Simulation summary

1. GaSb, magnesium interstitial (Mg_i), defect charge of +2: DFT-PBEsol (remark: the host's gap nearly or wholly closes in this functional) isotropic on-site force constant of Mg 3.6 eV/Å²